Rh(CH2CHCHCH2)* → Rh(CH2CHCCH2)* + H* on Rh(211) was studied in harmonic transition-state theory on rev-vdW-DF2 (remark: this method missed its lab check on barriers), where its lg(k_fwd/s⁻¹) at 200 °C equals 5.4, its lg(k_fwd/s⁻¹) at 300 °C equals 6.6, its lg(k_fwd/s⁻¹) at 400 °C equals 7.5 and its log10 of the reverse rate coefficient in s⁻¹ per surface site at 300 °C, for unit coverages of the reacting species equals 6.8.

the Langmuir–Hinshelwood step cyclo[C(CHCH3)CHCHCHCHCH](a) + O(a) → cyclo[C(CHCH2)CHCHCHCHCH](a) + OH(a) over Mo(111) was studied in harmonic transition-state theory on rev-vdW-DF2 (remark: this method missed its lab check on barriers), where its base-10 logarithm of the per-site forward rate constant in s⁻¹ at 200 °C and unit coverages equals 6.5, its base-10 logarithm of the per-site forward rate constant in s⁻¹ at 300 °C and unit coverages equals 7.6, its base-10 logarithm of the per-site forward rate constant in s⁻¹ at 400 °C and unit coverages equals 8.4 and its log10 of the reverse rate coefficient in s⁻¹ per surface site at 300 °C, for unit coverages of the reacting species equals 8.8.

CHCCHCHC(ads) → CHCHC(ads) + CHC(ads) on ε-TaN(10-11) (N termination) was studied in harmonic transition-state theory on r2SCAN+rVV10//rev-vdW-DF2 (remark: the same calculation in rev-vdW-DF2 missed its lab check on barriers; the barrier may be far too high, as the path may not begin at the reactant's lowest pose), where its lg(k_fwd/s⁻¹) at 200 °C equals -0.8, its lg(k_fwd/s⁻¹) at 300 °C equals 1.6, its lg(k_fwd/s⁻¹) at 400 °C equals 3.3 and its log10 of the reverse rate coefficient in s⁻¹ per surface site at 300 °C, for unit coverages of the reacting species equals -1.3.

Within harmonic transition-state theory on RPBE//rev-vdW-DF2, the surface reaction TiHCl_ads → TiH_ads + Cl_ads on TiN(100), N/Ti termination is found to have a lg(k_fwd/s⁻¹) at 200 °C of -3.7, a lg(k_fwd/s⁻¹) at 300 °C of -0.9, a lg(k_fwd/s⁻¹) at 400 °C of 1.2 and a log10 of the reverse rate coefficient in s⁻¹ per surface site at 300 °C, for unit coverages of the reacting species of 11.2.

the surface reaction Al(N(CH3)2)2(Me-amd)(ads) → Al(N(CH3)2)(Me-amd)(ads) + N(CH3)2(ads) on Al/Co-terminated CoAl(110) (Me-amd: N,N'-dimethylacetamidinate) was studied in harmonic transition-state theory on RPBE//rev-vdW-DF2 (remark: the program warned about an electronic state; a lower path, on which other bonds change too, may exist; the reactant is unbound in this method, so this means little), where its lg(k_fwd/s⁻¹) at 200 °C equals 5.1, its lg(k_fwd/s⁻¹) at 300 °C equals 6.3 and its lg(k_fwd/s⁻¹) at 400 °C equals 7.2.

CH2C(CH2)OH* → CH2C(CH2)O* + H* on Ir(111) was studied in harmonic transition-state theory on optB88-vdW//rev-vdW-DF2 (remark: the same calculation in rev-vdW-DF2 missed its lab check on barriers), where its lg(k_fwd/s⁻¹) at 200 °C equals 9.0, its lg(k_fwd/s⁻¹) at 300 °C equals 9.6, its lg(k_fwd/s⁻¹) at 400 °C equals 10.0 and its log10 of the reverse rate coefficient in s⁻¹ per surface site at 300 °C, for unit coverages of the reacting species equals 5.7.

Within harmonic transition-state theory on optB88-vdW//rev-vdW-DF2, CH2N* → CH2* + N* on W(110) (remark: the same calculation in rev-vdW-DF2 missed its lab check on barriers) is found to have a lg(k_fwd/s⁻¹) at 200 °C of 3.9, a lg(k_fwd/s⁻¹) at 300 °C of 5.6, a lg(k_fwd/s⁻¹) at 400 °C of 6.7 and a log10 of the reverse rate coefficient in s⁻¹ per surface site at 300 °C, for unit coverages of the reacting species of -1.9.

cyclo[CH2CH2CH2CH2CH2CH2CHCH]* → cyclo[CH2CH2CH2CHCH2CH2CHCH]* + H* on Si-terminated IrSi(011) (b < a < c) was studied in harmonic transition-state theory on rev-vdW-DF2 (remark: this method missed its lab check on barriers), where its lg(k_fwd/s⁻¹) at 200 °C equals -5.1, its lg(k_fwd/s⁻¹) at 300 °C equals -2.0, its lg(k_fwd/s⁻¹) at 400 °C equals 0.2, its log10 of the reverse rate coefficient in s⁻¹ per surface site at 300 °C, for unit coverages of the reacting species equals -4.7 and its log10 of the fraction of gas-phase collisions with the surface that lead to reaction at 300 °C equals -8.3.

Within harmonic transition-state theory on r2SCAN+rVV10//rev-vdW-DF2, the reaction Co(Me-amd)2* + H* → Co(Me-amd)* + HMe-amd* on Co/Si-terminated CoSi(100) (HMe-amd: N,N'-dimethylacetamidine, Me-amd: N,N'-dimethylacetamidinate) (remark: the same calculation in rev-vdW-DF2 missed its lab check on barriers; the energy of spin polarization is rev-vdW-DF2's; the barrier may be too low, as DFT didn't follow the whole path; the barrier may be far too high, as the path may not begin at the reactant's lowest pose; the slab's lower magnetic state isn't used) is found to have a base-10 logarithm of the per-site forward rate constant in s⁻¹ at 200 °C and unit coverages of -1.1, a base-10 logarithm of the per-site forward rate constant in s⁻¹ at 300 °C and unit coverages of 1.4, a base-10 logarithm of the per-site forward rate constant in s⁻¹ at 400 °C and unit coverages of 3.1 and a log10 of the reverse rate coefficient in s⁻¹ per surface site at 300 °C, for unit coverages of the reacting species of 5.5.

the surface reaction CH2_ads → CH_ads + H_ads on IrAl(110), Al/Ir termination was studied in harmonic transition-state theory on rev-vdW-DF2 (remark: this method missed its lab check on barriers), where its lg(k_fwd/s⁻¹) at 200 °C equals 7.9, its lg(k_fwd/s⁻¹) at 300 °C equals 8.8, its lg(k_fwd/s⁻¹) at 400 °C equals 9.5 and its log10 of the reverse rate coefficient in s⁻¹ per surface site at 300 °C, for unit coverages of the reacting species equals 5.6.

the surface reaction CH2N_ads → HCN_ads + H_ads on Al3Sc(111), Al/Sc termination was studied in harmonic transition-state theory on RPBE//rev-vdW-DF2, where its lg(k_fwd/s⁻¹) at 200 °C equals 2.7, its lg(k_fwd/s⁻¹) at 300 °C equals 4.5, its lg(k_fwd/s⁻¹) at 400 °C equals 5.7 and its log10 of the reverse rate coefficient in s⁻¹ per surface site at 300 °C, for unit coverages of the reacting species equals 7.5.

the dissociation of adsorbed SiH2F into adsorbed SiHF and adsorbed H on the Ru/Si-terminated (110) surface of CsCl-type RuSi was studied in harmonic transition-state theory on rev-vdW-DF2 (remark: this method missed its lab check on barriers), where its lg(k_fwd/s⁻¹) at 200 °C equals 8.4, its lg(k_fwd/s⁻¹) at 300 °C equals 9.4, its lg(k_fwd/s⁻¹) at 400 °C equals 10.0 and its log10 of the reverse rate coefficient in s⁻¹ per surface site at 300 °C, for unit coverages of the reacting species equals 10.7.

the reaction CO* → C* + O* on Al/Ni-terminated NiAl(110) precovered with 4.3 CO per nm² (A = 0.94 nm²) was studied in harmonic transition-state theory on optB88-vdW//rev-vdW-DF2 (remark: the same calculation in rev-vdW-DF2 missed its lab check on clean surfaces' barriers), where its lg(k_fwd/s⁻¹) at 200 °C equals -5.1, its lg(k_fwd/s⁻¹) at 300 °C equals -2.2, its lg(k_fwd/s⁻¹) at 400 °C equals -0.1, its log10 of the reverse rate coefficient in s⁻¹ per surface site at 300 °C, for unit coverages of the reacting species equals -5.3 and its decadic logarithm of the reactive sticking coefficient at 300 °C in the absence of blocking by the layer equals -7.7.

Within harmonic transition-state theory on r2SCAN+rVV10//rev-vdW-DF2, COOH* → CO2* + H* on Ni(111) (remark: the same calculation in rev-vdW-DF2 missed its lab check on barriers) is found to have a lg(k_fwd/s⁻¹) at 200 °C of 4.3, a lg(k_fwd/s⁻¹) at 300 °C of 5.9, a lg(k_fwd/s⁻¹) at 400 °C of 7.0 and a log10 of the reverse rate coefficient in s⁻¹ per surface site at 300 °C, for unit coverages of the reacting species of 2.8.

the reaction SiH3* → SiH2* + H* on Ni-terminated δ-Ni2Si(100) (axes b < a < c) was studied in harmonic transition-state theory on r2SCAN+rVV10//rev-vdW-DF2 (remark: the same calculation in rev-vdW-DF2 missed its lab check on barriers), where its lg(k_fwd/s⁻¹) at 200 °C equals 9.4, its lg(k_fwd/s⁻¹) at 300 °C equals 10.1, its lg(k_fwd/s⁻¹) at 400 °C equals 10.7 and its log10 of the reverse rate coefficient in s⁻¹ per surface site at 300 °C, for unit coverages of the reacting species equals 13.0.

Within harmonic transition-state theory on rev-vdW-DF2, the reaction of adsorbed Hf(NH)I3 to give adsorbed Hf(HI)NI2 on a slab of HfN(100) terminated by Hf/N (remark: this method missed its lab check on barriers; the program warned about an electronic state) is found to have a lg(k_fwd/s⁻¹) at 200 °C of -19.9, a lg(k_fwd/s⁻¹) at 300 °C of -14.0, a lg(k_fwd/s⁻¹) at 400 °C of -9.9 and a log10 of the reverse rate constant in s⁻¹ at 300 °C of 11.2.

TiF2* + H* → TiF* + HF* on γ-TiAl(110) (Al termination) was studied in harmonic transition-state theory on rev-vdW-DF2 (remark: this method missed its lab check on barriers; the saddle is only one stage's, and another may be higher; DFT didn't follow the whole path), where its base-10 logarithm of the per-site forward rate constant in s⁻¹ at 200 °C and unit coverages equals -15.1, its base-10 logarithm of the per-site forward rate constant in s⁻¹ at 300 °C and unit coverages equals -9.8, its base-10 logarithm of the per-site forward rate constant in s⁻¹ at 400 °C and unit coverages equals -6.0 and its log10 of the reverse rate coefficient in s⁻¹ per surface site at 300 °C, for unit coverages of the reacting species equals 10.7.

Within harmonic transition-state theory on optB88-vdW//rev-vdW-DF2, Ru(C2H5)Cl3(a) → RuCl3(a) + C2H5(a) at the Al-terminated RuAl(100) surface (remark: the same calculation in rev-vdW-DF2 missed its lab check on barriers) is found to have a lg(k_fwd/s⁻¹) at 200 °C of -0.1, a lg(k_fwd/s⁻¹) at 300 °C of 2.4 and a lg(k_fwd/s⁻¹) at 400 °C of 4.1.

Within harmonic transition-state theory on r2SCAN+rVV10//rev-vdW-DF2, the reaction Ru(cymene)* + O* → Ru* + cyclo[C(CH(CH3)2)CHCHC(CH3)(O)CHCH]* on Ru(10-11) (cymene: p-cymene) (remark: the same calculation in rev-vdW-DF2 missed its lab check on barriers; the saddle is only one stage's, and another may be higher; DFT didn't follow the whole path) is found to have a base-10 logarithm of the per-site forward rate constant in s⁻¹ at 200 °C and unit coverages of -14.8, a base-10 logarithm of the per-site forward rate constant in s⁻¹ at 300 °C and unit coverages of -10.2, a base-10 logarithm of the per-site forward rate constant in s⁻¹ at 400 °C and unit coverages of -7.0 and a log10 of the reverse rate coefficient in s⁻¹ per surface site at 300 °C, for unit coverages of the reacting species of -2.0.

Within harmonic transition-state theory on r2SCAN+rVV10//rev-vdW-DF2, the reaction PH3* → PH2* + H* on Al-terminated θ-CuAl2(001) (remark: the same calculation in rev-vdW-DF2 missed its lab check on barriers) is found to have a lg(k_fwd/s⁻¹) at 200 °C of 6.2, a lg(k_fwd/s⁻¹) at 300 °C of 7.2, a lg(k_fwd/s⁻¹) at 400 °C of 8.0, a log10 of the reverse rate coefficient in s⁻¹ per surface site at 300 °C, for unit coverages of the reacting species of 3.9 and a log10 of the fraction of gas-phase collisions with the surface that lead to reaction at 300 °C of -3.2.

the decomposition of adsorbed Al(CH3CH(CH3)O)Cl2 to adsorbed AlCl2 and CH3CH(CH3)O on aluminum-terminated Al3Ti(110) was studied in harmonic transition-state theory on optB88-vdW//rev-vdW-DF2 (remark: the same calculation in rev-vdW-DF2 missed its lab check on barriers), where its lg(k_fwd/s⁻¹) at 200 °C equals 3.6, its lg(k_fwd/s⁻¹) at 300 °C equals 5.2, its lg(k_fwd/s⁻¹) at 400 °C equals 6.3, its log10 of the reverse rate coefficient in s⁻¹ per surface site at 300 °C, for unit coverages of the reacting species equals 9.4 and its log10 of the fraction of gas-phase collisions with the surface that lead to reaction at 300 °C equals 0.0.

the HBr* → Br* + H* step on silicon-terminated C54-TiSi2(111) was studied in harmonic transition-state theory on RPBE//rev-vdW-DF2 (remark: the saddle is mainly another motion than the bond's breaking), where its lg(k_fwd/s⁻¹) at 200 °C equals 11.6, its lg(k_fwd/s⁻¹) at 300 °C equals 11.6, its lg(k_fwd/s⁻¹) at 400 °C equals 11.6, its log10 of the reverse rate coefficient in s⁻¹ per surface site at 300 °C, for unit coverages of the reacting species equals 4.0 and its log10 of the fraction of gas-phase collisions with the surface that lead to reaction at 300 °C equals -3.3.

Within harmonic transition-state theory on rev-vdW-DF2, CO(ads) → C(ads) + O(ads) over Al-terminated Al3Ta (110) (remark: this method missed its lab check on barriers) is found to have a lg(k_fwd/s⁻¹) at 200 °C of 4.2, a lg(k_fwd/s⁻¹) at 300 °C of 5.5, a lg(k_fwd/s⁻¹) at 400 °C of 6.5, a log10 of the reverse rate coefficient in s⁻¹ per surface site at 300 °C, for unit coverages of the reacting species of -0.4 and a log10 of the fraction of gas-phase collisions with the surface that lead to reaction at 300 °C of -2.4.

SiCl2F* → SiClF* + Cl* on the Ni/Si-terminated NiSi(010) surface (lattice parameters b < a < c) was studied in harmonic transition-state theory on RPBE//rev-vdW-DF2, where its lg(k_fwd/s⁻¹) at 200 °C equals 9.2, its lg(k_fwd/s⁻¹) at 300 °C equals 9.7, its lg(k_fwd/s⁻¹) at 400 °C equals 10.0 and its log10 of the reverse rate coefficient in s⁻¹ per surface site at 300 °C, for unit coverages of the reacting species equals 4.6.

the Langmuir–Hinshelwood step SiI* + H* → HI* + Si* on Si-terminated NbSi2(10-12) was studied in harmonic transition-state theory on RPBE//rev-vdW-DF2 (remark: a pose with a barely broken bond is lower; the saddle is mainly another motion than the bond's breaking), where its base-10 logarithm of the per-site forward rate constant in s⁻¹ at 200 °C and unit coverages equals -6.8, its base-10 logarithm of the per-site forward rate constant in s⁻¹ at 300 °C and unit coverages equals -3.2 and its base-10 logarithm of the per-site forward rate constant in s⁻¹ at 400 °C and unit coverages equals -0.6.

Within harmonic transition-state theory on rev-vdW-DF2, the reaction CH3CCHC(CH3)O* → CH3CCH* + CH3CO* on Si-terminated CoSi2(111) (remark: this method missed its lab check on barriers) is found to have a lg(k_fwd/s⁻¹) at 200 °C of 7.4, a lg(k_fwd/s⁻¹) at 300 °C of 8.3, a lg(k_fwd/s⁻¹) at 400 °C of 8.9 and a log10 of the reverse rate coefficient in s⁻¹ per surface site at 300 °C, for unit coverages of the reacting species of 5.7.

the fragmentation of surface-bound Mo(HBr)(NH2) into surface-bound Mo(NH2) and HBr on the (001) face of beta-Mo2N terminated by molybdenum and nitrogen was studied in harmonic transition-state theory on RPBE//rev-vdW-DF2, where its lg(k_fwd/s⁻¹) at 200 °C equals 7.4, its lg(k_fwd/s⁻¹) at 300 °C equals 8.3, its lg(k_fwd/s⁻¹) at 400 °C equals 9.0 and its log10 of the reverse rate coefficient in s⁻¹ per surface site at 300 °C, for unit coverages of the reacting species equals 10.9.

Within harmonic transition-state theory on rev-vdW-DF2, the reaction SiBr* → Br* + Si* on Si-terminated HfSi(210) (axes b < c < a) (remark: this method missed its lab check on barriers) is found to have a lg(k_fwd/s⁻¹) at 200 °C of 11.6, a lg(k_fwd/s⁻¹) at 300 °C of 11.8, a lg(k_fwd/s⁻¹) at 400 °C of 11.9 and a log10 of the reverse rate coefficient in s⁻¹ per surface site at 300 °C, for unit coverages of the reacting species of 7.8.

Within harmonic transition-state theory on rev-vdW-DF2, COOH* → CO* + OH* on Si-terminated tetragonal WSi2(112) (remark: this method missed its lab check on barriers) is found to have a lg(k_fwd/s⁻¹) at 200 °C of 5.7, a lg(k_fwd/s⁻¹) at 300 °C of 7.2, a lg(k_fwd/s⁻¹) at 400 °C of 8.3 and a log10 of the reverse rate coefficient in s⁻¹ per surface site at 300 °C, for unit coverages of the reacting species of -1.3.

CHOH* → HCO* + H* on Co(0001) was studied in harmonic transition-state theory on RPBE//rev-vdW-DF2, where its lg(k_fwd/s⁻¹) at 200 °C equals 7.0, its lg(k_fwd/s⁻¹) at 300 °C equals 8.1, its lg(k_fwd/s⁻¹) at 400 °C equals 8.9 and its log10 of the reverse rate coefficient in s⁻¹ per surface site at 300 °C, for unit coverages of the reacting species equals 4.5.

SiClN(CH3)2(a) → N(CH3)2(a) + SiCl(a) at the Si-terminated NiSi2(111) surface was studied in harmonic transition-state theory on rev-vdW-DF2 (remark: this method missed its lab check on barriers), where its lg(k_fwd/s⁻¹) at 200 °C equals 9.8, its lg(k_fwd/s⁻¹) at 300 °C equals 10.5, its lg(k_fwd/s⁻¹) at 400 °C equals 11.0 and its log10 of the reverse rate coefficient in s⁻¹ per surface site at 300 °C, for unit coverages of the reacting species equals 10.8.

SiI2_ad → SiI_ad + I_ad on PtSi (011) (Si-terminated, axes b < a < c) was studied in harmonic transition-state theory on RPBE//rev-vdW-DF2, where its lg(k_fwd/s⁻¹) at 200 °C equals 12.7, its lg(k_fwd/s⁻¹) at 300 °C equals 12.6, its lg(k_fwd/s⁻¹) at 400 °C equals 12.6, its log10 of the reverse rate coefficient in s⁻¹ per surface site at 300 °C, for unit coverages of the reacting species equals 7.4 and its log10 of the fraction of gas-phase collisions with the surface that lead to reaction at 300 °C equals 0.0.